Computed values

Calculations on the Cmcm V2B3 (010)/P213 RuSi (100) interface with r2SCAN+rVV10 yield a shortest interatomic distance across the interface of 2.27 Å and an interfacial dipole energy of -0.52 eV.